DFT results

compound; space group; system; functional; result
Cu3Ni; No. 123; (110) face, t_film = 7.1 Å; r2SCAN+rVV10; density of states within about 0.2 eV of the Fermi level 0.574 states/eV per atom
Pb3ZnLa5; No. 193; neutral La_Zn, periodic cell with 36 atoms; r2SCAN; "mean outward shift of the defect site's first shell of neighbours 0.227 Å; largest shift of a host atom 0.392 Å"